Simulation summary

compound & system & theory & mean N–Cu distance (defect N to 4 Cu neighbours) [Å] & total magnetic moment (spin contribution) [μB] \\
\hline
cuprite (cuprous oxide) & N-vacancy pair ($\mathrm{N_{O}}$–$\mathrm{v_{O}}$), charge 0, Cs but nearly C2v symmetry & r²SCAN & 1.805 & 1 \\